First-principles data

| compound | case | theory | remark | thermochemical threshold energy at 0 K [eV] |
|---|---|---|---|---|
| NbF4(PH3)⁻ + F dissociation channel of electron attachment to an isolated NbF5(PH3) molecule | - | ωB97M-V//ωB97X-D3(BJ) | not checked against measurements; a ground state's spin is unsure | 3.99 |
| gas-phase ion-pair formation e⁻ + BCl2(NMe3) → BCl2⁻ + NMe3⁺ + e⁻ | - | ωB97M-V//ωB97X-D3(BJ) | not checked against measurements | 7.72 |
| dissociative ionization of gas-phase TiCl4(PH3) by electron impact to give TiCl3(PH3)⁺ + Cl + 2e⁻ | - | ωB97M-V//ωB97X-D3(BJ) | not checked against measurements | 10.76 |
| gas-phase dissociative electron attachment e⁻ + Mo(PMe3)2 → Mo(PMe3)⁻ + PMe3 | - | r2SCAN-D4//ωB97X-D3(BJ) | not checked against measurements | 0.67 |
| dissociative electron attachment to gas-phase SnH2(vinyl) yielding SnH2⁻ and neutral C2H3 | - | PBE0-D3(BJ)//ωB97X-D3(BJ) | not checked against measurements | 0.86 |
| the gas-phase dissociative ionization e⁻ + InH2(OMe) → InH2⁺ + OCH3 + 2 e⁻ | - | B2GP-PLYP-D3(BJ)//ωB97X-D3(BJ) | not checked against measurements | 10.02 |
| gas-phase DEA reaction GeCl2(OH)2 + e⁻ → GeCl(OH)2 + Cl⁻ | - | B2GP-PLYP-D3(BJ)//ωB97X-D3(BJ) | not checked against measurements | 0.45 |
| gas-phase ion-pair formation e⁻ + SiMe(SiH3) → SiMe⁺ + SiH3⁻ + e⁻ | - | B2GP-PLYP-D3(BJ)//ωB97X-D3(BJ) | not checked against measurements | 8.24 |
| gas-phase ion-pair formation e⁻ + HiPr-amd → (CH3)2CHNHC(CH3)NC(CH3)2⁺ + H⁻ + e⁻ | parent molecule: N,N'-diisopropylacetamidine | ωB97M-V//ωB97X-D3(BJ) | not checked against measurements | 7.68 |
| the gas-phase dissociative electron attachment e⁻ + Zr(OtBu)2 → Zr(OtBu) + OtBu⁻ | - | ωB97M-V//ωB97X-D3(BJ) | not checked against measurements; spin-contaminated | 3.23 |
| the gas-phase ion-pair formation e⁻ + NbF5(C2H4) → NbF5⁻ + C2H4⁺ + e⁻ | - | B2GP-PLYP-D3(BJ)//ωB97X-D3(BJ) | not checked against measurements | 8.80 |
| the gas-phase ion-pair formation e⁻ + MoCp2Br2 → MoCp2Br⁺ + Br⁻ + e⁻ | - | PBE0-D3(BJ)//ωB97X-D3(BJ) | not checked against measurements; a ground state's spin is unsure | 5.38 |
| gas-phase dissociative ionization e⁻ + V(NEtMe)4 → V(NEtMe)3 + NEtMe⁺ (rearranged) + 2 e⁻ | - | ωB97M-V//ωB97X-D3(BJ) | not checked against measurements | 7.96 |
| electron-impact ion-pair formation from gas-phase ClCO giving CO⁺ and Cl⁻ | - | ωB97M-V//ωB97X-D3(BJ) | not checked against measurements | 10.92 |
| the gas-phase dissociative ionization e⁻ + Ta(NtBu)(NH2)2 → Ta(NtBu)(NH2)⁺ + NH2 + 2 e⁻ | - | PBE0-D3(BJ)//ωB97X-D3(BJ) | not checked against measurements | 10.67 |
| dissociative ionization of gaseous SnHCl3 into SnHCl2 + Cl⁺ + 2 e⁻ by electron impact | - | ωB97M-V//ωB97X-D3(BJ) | not checked against measurements | 16.73 |